formula  theory  transmission coefficient κ (Eckart tunneling, highest TS, 100 °C)  transmission coefficient κ (Eckart tunneling, highest TS, 200 °C)  transmission coefficient κ (Eckart tunneling, highest TS, 300 °C)  transmission coefficient κ (Eckart tunneling, highest TS, 400 °C)
gas-phase oxidative addition of H2O to Ru(CH2CHCH2)2 to form RuH(CH2CHCH2)2(OH)  ωB97M-V//ωB97X-D3(BJ)  1.9  1.5  1.3  1.2
the gas-phase silylation MoHCp(CO)3 + SiH4 → MoH(SiH3)(CO)3 + CpH  ωB97M-V//ωB97X-D3(BJ)  1  1  1  1
gas-phase ligand exchange Ti(N(CH3)2)2Cl2 + SiH3N(CH3)2 → Ti(N(CH3)2)3Cl + SiH3Cl  ωB97M-V//ωB97X-D3(BJ)  1  1  1  1
protolysis reaction HfI4(g) + (CH3)3CNH2(g) → Hf((CH3)3CNH)I3(g) + HI(g)  ωB97M-V//ωB97X-D3(BJ)  1  1  1  1
the gas-phase protolysis SiH(N(CH3)2)3 + N2H4 → Si(N(CH3)2)3(NHNH2) + H2  ωB97M-V//ωB97X-D3(BJ)  3.6  2.1  1.6  1.4
gas-phase protolysis AlH(CH3CH(CH3)O)(CH3) + H2 → AlH2(CH3CH(CH3)O) + CH4  ωB97M-V//ωB97X-D3(BJ)  5.9  2.6  1.9  1.6
addition reaction WO2Cl2 + HBr → WO(OH)BrCl2 in the gas phase  ωB97M-V//ωB97X-D3(BJ)  2.6  1.8  1.5  1.3
gas-phase formation of HfH2(CH3O)2 and AlH2(CH3O) from HfH(CH3O)3 and AlH3 via ligand exchange  ωB97M-V//ωB97X-D3(BJ)  1  1  1  1